First-principles data

HSE06 gives Zr2CoNiSi2 (C2/m) an E_form of -0.8 eV atom⁻¹.
PBEsol gives monoclinic lead(II) tellurite (P2₁/c) an E_form of -1.2 eV atom⁻¹.
r2SCAN predicts that orthorhombic Pd₃Te₂ (Cmcm) has an E_form of -0.3 eV atom⁻¹.
HSE06 predicts that monoclinic Be₂HgSe₃ (Cc) has an E_form of -0.7 eV atom⁻¹.
PBEsol gives tetragonal Ni₆AgAuZn₄ (I4/mmm) an E_form of -0.1 eV atom⁻¹.
HSE06 gives rhombohedral Pb₂ScBiO₆ (R-3) an E_form of -1.6 eV atom⁻¹.
r2SCAN gives tetragonal TiGeO₄ (I-4) an E_form of -2.5 eV atom⁻¹.
BEEF-vdW predicts that Ni3Cd (I4/mmm) (remark: doubtful: it includes the strain energy of another functional's geometry) has an E_form of 0.2 eV atom⁻¹.
r2SCAN+rVV10 gives tetragonal TaCo₄Al₅ (P4/mmm) an E_form of -0.5 eV atom⁻¹.
r2SCAN predicts that Ti3Te4 (R-3m) (remark: doubtful: it includes the strain energy of another functional's geometry) has an E_form of -0.5 eV atom⁻¹.
r2SCAN predicts that trigonal Ta₂WSi₃C₆ (P3m1) has an E_form of -0.1 eV atom⁻¹.
PBEsol predicts that Rb2SnBrI3 (I4mm) has an E_form of -1.3 eV atom⁻¹.
r2SCAN+rVV10 predicts that tetragonal Fe₃Al₄ (I4/mmm) has an E_form of -0.2 eV atom⁻¹.
PET-OMat-S (machine-learned potential) gives monoclinic Sn₆CSe₂ (C2/m) an E_form of 0.2 eV atom⁻¹.
PBEsol predicts that monoclinic ZrNbCu₂Sn₄ (Cm) has an E_form of -0.2 eV atom⁻¹.
HSE06 gives tetragonal MgRhCo₂C (P4/mmm) (remark: doubtful: it includes the strain energy of another functional's geometry) an E_form of -0.2 eV atom⁻¹.